Computed values

- AgAl3As2Te2 [P-4m2, tetragonal]: the study of doping limits (r²SCAN+rVV10, against HSE06's band edges) n-type doping limit below the conduction band minimum 1.03 eV, p-type Fermi level limit above Ev -0.26 eV
- Cu3Mo2O9(121) surface [P-1, triclinic]: r2SCAN surface energy 0.4 J m⁻²